* BaNb2O6Sr in P4/mmm, #123, using the BaSrPb2O6 cell parameters: DFT-PBE calculated VBM–CBM gap 0.00 eV
* Ge2S5SiSr in Cm, #8: DFT-PBE mean bond length between the Sr site and its 6 nearest neighbours 2.974 Å